First-principles data

delafossite PdCoO₂, +1.6% (101̄0) biaxial strain, out-of-plane dimension fixed by LDA → average DOS within approximately ±0.2 eV of the Fermi level 0.245 states/eV per atom, ⟨vF⟩ 3.732 10⁵ m/s
Hf₂WPd (P4/mmm, tetragonal) by PBEsol → average DOS within approximately ±0.2 eV of the Fermi level 0.662 states/eV per atom, ⟨vF⟩ 4.462 10⁵ m/s, G_VRH 64.88 GPa, E_VRH 173.2 GPa, C11 255.9 GPa, C12 152.3 GPa
SrLaAgIn (F4̄3m, cubic) by r2SCAN → average DOS within approximately ±0.2 eV of the Fermi level 0.705 states/eV per atom, ⟨vF⟩ 4.234 10⁵ m/s
BaPd2P2 (P4/mmm) by PBEsol → average DOS within approximately ±0.2 eV of the Fermi level 0.375 states/eV per atom, directionally averaged bare plasma frequency 4.223 eV, ħω_p,ab 4.713 eV, intraband plasma frequency ωp (E ∥ c) 3.011 eV, direction-averaged resistivity scaling figure of merit (ρ0λ) 21.76 10⁻¹⁶ Ω m², basal-plane ρλ 17.87 10⁻¹⁶ Ω m²
YHfZr₂N (P4/mmm, tetragonal), with the lattice vectors of ScHfZr₂N by PBEsol → average DOS within approximately ±0.2 eV of the Fermi level 0.917 states/eV per atom, directionally averaged bare plasma frequency 4.462 eV, ħω_p,ab 4.588 eV, intraband plasma frequency ωp (E ∥ c) 4.196 eV, direction-averaged resistivity scaling figure of merit (ρ0λ) 9.920 10⁻¹⁶ Ω m², basal-plane ρλ 9.416 10⁻¹⁶ Ω m²
Sn₃Si₂ (Imm2, orthorhombic), [010] axis strained uniaxially by -1% by r2SCAN → average DOS within approximately ±0.2 eV of the Fermi level 0.041 states/eV per atom, E_strained − E_unstrained 0.898 meV/atom, uniaxial tensile stress (negative in compression) -0.979 GPa
Fe₃PbGe₂ (P6̄m2, hexagonal) by r2SCAN → average DOS within approximately ±0.2 eV of the Fermi level 0.460 states/eV per atom, spin polarization near the Fermi level -4.54 %, maximum local spin moment 2.632 μB
In3AlAs2Bi2 (P3m1), on the lattice of In3AlAs2Sb2 by r2SCAN → average DOS within approximately ±0.2 eV of the Fermi level 0.080 states/eV per atom
Sn₃InO (Pm3̄m, cubic), +2% (001) biaxial strain by r2SCAN → average DOS within approximately ±0.2 eV of the Fermi level 0.388 states/eV per atom, E_strained − E_unstrained 5.858 meV/atom, mean in-plane normal stress in the tension-positive convention 1.990 GPa
FeAs₂ (I4/mcm, tetragonal) by HISS → average DOS within approximately ±0.2 eV of the Fermi level 0.396 states/eV per atom
Ta₂WRu (F4̄3m, cubic) by LDA → average DOS within approximately ±0.2 eV of the Fermi level 0.634 states/eV per atom, ⟨vF⟩ 3.641 10⁵ m/s
MgLaYAl (F4̄3m, cubic) by HSE06 → average DOS within approximately ±0.2 eV of the Fermi level 0.390 states/eV per atom, ⟨vF⟩ 4.787 10⁵ m/s
Ti₂In (Cmcm, orthorhombic) by optB88-vdW → average DOS within approximately ±0.2 eV of the Fermi level 1.102 states/eV per atom
Sc₆Ga₂N (Fm3̄m, cubic), -0.5% (001) biaxial strain by SCAN → average DOS within approximately ±0.2 eV of the Fermi level 0.893 states/eV per atom
RbNaIn₂Si₂ (P4mm, tetragonal) by HSE06 → average DOS within approximately ±0.2 eV of the Fermi level 0.125 states/eV per atom
CaPdAl (P4/nmm, tetragonal) by HSE06 → average DOS within approximately ±0.2 eV of the Fermi level 0.484 states/eV per atom
YRuPdSi₂ (I4̄m2, tetragonal) by r2SCAN → average DOS within approximately ±0.2 eV of the Fermi level 0.430 states/eV per atom, directionally averaged bare plasma frequency 4.154 eV, ħω_p,ab 3.607 eV, intraband plasma frequency ωp (E ∥ c) 5.073 eV, direction-averaged resistivity scaling figure of merit (ρ0λ) 15.80 10⁻¹⁶ Ω m², basal-plane ρλ 18.84 10⁻¹⁶ Ω m²
NaCl-type AlP by BLYP → average DOS within approximately ±0.2 eV of the Fermi level 0.391 states/eV per atom, ⟨vF⟩ 6.022 10⁵ m/s, energy difference ΔE with respect to the zincblende phase 495.5 meV/atom
Ti2TaCd (Fm-3m) by HSE12 → average DOS within approximately ±0.2 eV of the Fermi level 0.864 states/eV per atom, ⟨vF⟩ 3.922 10⁵ m/s
PbTe3 (P4/mmm) by r2SCAN (remark: doubtful) → average DOS within approximately ±0.2 eV of the Fermi level 0.412 states/eV per atom, ⟨vF⟩ 10.78 10⁵ m/s
Co₃CuAl₂ (P4mm, tetragonal), +1.5% (001) biaxial strain by OFR2 → average DOS within approximately ±0.2 eV of the Fermi level 0.673 states/eV per atom, spin polarization near the Fermi level -36.54 %, maximum local spin moment 1.496 μB, E_strained − E_unstrained 1.841 meV/atom, mean in-plane normal stress in the tension-positive convention 2.242 GPa
Ti₂TaN₃ (Immm, orthorhombic) by HSE06 → average DOS within approximately ±0.2 eV of the Fermi level 0.347 states/eV per atom
Rh₃Al₅ (Cmm2, orthorhombic), with the lattice vectors of Ag₃Al₅ by HSE06 → average DOS within approximately ±0.2 eV of the Fermi level 0.369 states/eV per atom
WCo₂Ni (P4/mmm, tetragonal) by r2SCAN-L → average DOS within approximately ±0.2 eV of the Fermi level 0.558 states/eV per atom, ⟨vF⟩ 2.278 10⁵ m/s
SrCu₄In (F4̄3m, cubic) by r2SCAN → average DOS within approximately ±0.2 eV of the Fermi level 0.426 states/eV per atom, directionally averaged bare plasma frequency 4.779 eV, direction-averaged resistivity scaling figure of merit (ρ0λ) 13.09 10⁻¹⁶ Ω m²
InAlS2 (I4/mcm) by LDA → average DOS within approximately ±0.2 eV of the Fermi level 0.051 states/eV per atom
WSn₂ (I4/mcm, tetragonal) by PBEsol → average DOS within approximately ±0.2 eV of the Fermi level 0.464 states/eV per atom, G_VRH 86.83 GPa, E_VRH 215.7 GPa, C11 256.7 GPa, C12 65.05 GPa, C13 78.59 GPa
Ba₂Sb (Fm3̄m, cubic) by r2SCAN+D3(BJ) → average DOS within approximately ±0.2 eV of the Fermi level 0.669 states/eV per atom, ⟨vF⟩ 3.843 10⁵ m/s, directionally averaged bare plasma frequency 2.481 eV, direction-averaged resistivity scaling figure of merit (ρ0λ) 35.42 10⁻¹⁶ Ω m²
V₂NbFe (P4/mmm, tetragonal) by MS0 (remark: doubtful) → average DOS within approximately ±0.2 eV of the Fermi level 0.749 states/eV per atom, ⟨vF⟩ 3.712 10⁵ m/s, spin polarization near the Fermi level -22.36 %, maximum local spin moment 2.228 μB
Ta4Rh (I4/m) by LDA (VWN) → average DOS within approximately ±0.2 eV of the Fermi level 0.685 states/eV per atom
IrPt₂Cu (Pmmm, orthorhombic) by PBEsol+SOC → average DOS within approximately ±0.2 eV of the Fermi level 1.049 states/eV per atom
HgCu₄ (I4/m, tetragonal), under uniaxial strain of +2% in the [110] direction, other dimensions fixed by PBEsol → average DOS within approximately ±0.2 eV of the Fermi level 0.289 states/eV per atom, E_strained − E_unstrained 2.756 meV/atom, uniaxial tensile stress (negative in compression) 3.352 GPa